Simulation summary

formula & symmetry & case & method & remark & result \\
\hline
cubic Y2O3 & Ia-3 & Al on Y's site next to interstitial O, charge +1, spin 1/2, on the Y site with 6 O at a mean 2.28 Å, about C1 symmetry, nucleus: Y with 6 O at 2.22 to 2.36 Å, 2.32 Å from the atom with the most spin & HSE06 & this charge is never the stable one; the isotropic part lacks core polarization & principal ⁸⁹Y hyperfine value (smallest in size) 5.33 MHz; principal ⁸⁹Y hyperfine value (middle in size) 5.54 MHz; principal ⁸⁹Y hyperfine value (largest in size) 5.88 MHz \\
α-cristobalite SiO2(101) with 4.9 single silanols per nm² & - & reaction O-SiMe(NMe2)2* + H2O → O-SiMe(NMe2)(OH)* + HNMe2 (co-reactant's ligand exchange; following O-H* + SiMe(NMe2)3 → O-SiMe(NMe2)2* + HNMe2; the grafted Si is bonded to one O of the surface), 1.63 nm² cell & HSE06-D3(BJ)//r2SCAN+rVV10 & r2SCAN+rVV10 missed its lab check on barriers; a higher saddle may lie on the way & activation barrier (from the adsorbed state) 1.01 eV; transition-state energy (relative to the separated reactants) 0.26 eV; reverse barrier (from an intermediate) 0.08 eV \\
monoclinic HfO2 & P2_1/c, monoclinic & indium-for-hafnium substitution paired with a niobium-for-hafnium substitution (InHf–NbHf), charge +1, spin 1/2, about C1 symmetry, nucleus: O with 2 Hf at 2.14 to 2.23 Å and 1 In at 2.21 Å, with the most spin & PBEsol on HSE06 geometries & - & isotropic ¹⁷O hyperfine coupling a -19.2 MHz; axial ¹⁷O hyperfine coupling b (A∥ = a + 2b) -73.2 MHz; quadrupole coupling eQVzz/h of ¹⁷O -6.95 MHz; net spin on the atom (in its Voronoi cell) 0.504 electrons \\
Rh(111) (clean surface) & - & Cl atom (in Cl4Ta; bonded to Ta, and to Rh of the surface; one of 3 alike) of the adsorbed product of the step TaCl5 → TaCl4* + Cl*, 1.01 nm⁻² coverage & r2SCAN ΔSCF on r2SCAN+rVV10 geometries & not checked against measurements; the product may have lower forms & core-level Cl 2p3/2 binding-energy shift (relative to Cl bonded to Ta in gaseous TaCl5, a mean over 5 such atoms, after adding the adsorbate-free surface's work function) -2.25 eV; initial-state part of the Cl 2p3/2 shift (relative to Cl bonded to Ta in gaseous TaCl5, a mean over 5 such atoms, after adding the adsorbate-free surface's work function) 0.28 eV; final-state (screening) part of the Cl 2p3/2 shift (relative to Cl bonded to Ta in gaseous TaCl5, a mean over 5 such atoms, after adding the adsorbate-free surface's work function) -2.53 eV \\
hafnon (HfSiO4) & - & copper-for-hafnium substitution (CuHf), spin-polarized, total moment 1 μB at charge state -2 and 0 μB at charge state -3 & HSE06 & - & transition level above valence band (-2/-3) 5.28 eV; transition level below conduction band (-2/-3) 1.96 eV \\
amorphous In-Ga-O with In:Ga = 1:2 & - & O atom (bonded to 1 In and 3 Ga; 3.86 Å from the defect) at interstitial H (charge +1; as a hydroxyl; nearest metals Ga at 2.2 Å, Ga at 2.4 Å, Ga at 2.7 Å, Ga at 2.7 Å and Ga at 2.8 Å) & r²SCAN & such values missed their lab check; a learned potential made the glass; includes a lasting rearrangement of the glass & quadrupole coupling C_Q of ¹⁷O -2.41 MHz; field-gradient asymmetry η 0.28 \\
Ru & P6_3/mmc, hexagonal & decohesion at a (0001) layer of zirconium atoms substituting for ruthenium, Zr areal density 3.95 nm⁻², i.e. 1 per 4 in-plane primitive cells, uncharged cell, interlayer spacing 2.13 Å at the cut & PBEsol on rescaled r2SCAN geometries & not checked against measurements & relaxed work of separation (both faces together) 5.44 J/m² \\
HfZrO4 & Pc, monoclinic & lanthanum-for-hafnium substitution paired with a nitrogen-for-oxygen substitution (LaHf–NO), polar orthorhombic phase, Hf and Zr in alternate (001) planes, charge 0, at a 4-fold site of O, C1 symmetry, local vibrational mode: the only one, mainly a stretch of O-N & HSE06 at r2SCAN's lattice & its lab check passed, but had no case like this; may lie within the host's longitudinal optical band & harmonic wavenumber 877 cm-1 \\
β-SiC & - & phosphorus-for-silicon substitution paired with a silicon vacancy (PSi–VSi), 3C polytype, charge 0, spin 3/2, about Cs symmetry, nucleus: C with 3 Si at 1.83 to 1.84 Å, 3.38 Å from the atom with the most spin, mean of 2 alike & HSE06 & - & isotropic ¹³C hyperfine coupling a 44.2 MHz; axial ¹³C hyperfine coupling b (A∥ = a + 2b) 19.0 MHz; net spin on the atom (in its Voronoi cell) 0.662 electrons; net s spin on the atom (in its PAW sphere) 0.030 electrons; net p spin on the atom (in its PAW sphere) 0.328 electrons \\
N_O defect near the interface between amorphous Al2O3 and the amorphous InGa3Zn2O8 beneath it & - & site in the amorphous Al2O3 film, 1.2 Å off interface 1, bonds to 2 aluminum and 1 gallium & HSE06 & one site in one model & net spin moment (charge state -1) 0.00 μB; length of the N atom's shortest bond, to Al (charge state -1) 1.819 Å; intrinsic atomic orbital (IAO) charge of the N atom (charge state -1) -1.11 e \\
*CCH2CHCCCHCHC + *O → *CCHCHCCCHCHC + *OH on Ir(100) & - & - & rev-vdW-DF2 & not checked against measurements & reaction energy (each species adsorbed separately) -0.20 eV \\
Si(111):H (one H per top Si atom) after exchange of 5.2 H per nm² for F & - & one impact of a neutral 50 eV Ar atom, incident at 90° to the surface plane, undeflected path 1.28 Å from F and 1.25 Å from Si, respectively 1.6 Å above and 0.1 Å below the highest host atom, depth positive below that atom, target temperature 0 K & r2SCAN molecular dynamics & one trajectory, not a mean & gain in potential energy (at 27.3 fs) 6.26 eV; gain in potential energy (at 32.3 fs) 10.43 eV; gain in potential energy (at 60.4 fs) 24.83 eV; gain in potential energy (at 130.7 fs) 34.03 eV; gain in potential energy (at 351.2 fs) 25.38 eV; gain in potential energy (at 553.8 fs) 19.19 eV \\
isolated Sb atom on a single WSe2 layer & - & - & r2SCAN+rVV10 & this method missed its lab check on barriers & hopping diffusion barrier in the easiest direction 0.011 eV \\
Ge(001)-2×1 surface without adsorbates & - & band of the antisymmetric Si-Cl stretch of Cl bonded to Si (mixed with the bend of GeH bonded to three Ge; 2 modes per cell) at the reacting site after the step SiH2Cl2(g) → SiHCl2* + H* (at the two atoms of one dimer (bare Ge and bare Ge)), slab model with a cell area of 2.6 nm² & GGA-PBEsol & the product may have lower forms & mean length of the stretching bonds 2.061 Å \\
amorphous oxide with a metal composition of In:Ga:Zn = 1:1:4 & - & O atom (bonded to 1 In, 1 Ga and 2 Zn at 1.88 to 2.35 Å), defect-free, melt-quenched sample 6 & r²SCAN & such values missed their lab check; a learned potential made the glass; the sign means little, as η is near 1 & quadrupole coupling C_Q of ¹⁷O 3.01 MHz; field-gradient asymmetry η 0.94 \\
amorphous In-Ga-O with In:Ga = 1:5 & - & O atom (neighbours Ga at 1.80 Å (which has 4 O), Ga at 1.92 Å (5 O), In at 2.10 Å (5 O); 2.4 Å from the defect) at an O vacancy holding one H (charge -1; as H on metal; the missing O was bonded to 1 In and 2 Ga; nearest metals Ga at 1.6 Å, In at 1.7 Å, Ga at 2.2 Å, Ga at 3.3 Å and In at 3.4 Å) & HSE06 on r2SCAN geometries & such values missed their lab check; a learned potential made the glass; metals trap two of the electrons, and in HSE06 such forms are almost never as stable as charge +1; includes a lasting rearrangement of the glass & quadrupole coupling C_Q of ¹⁷O 5.33 MHz; field-gradient asymmetry η 0.84 \\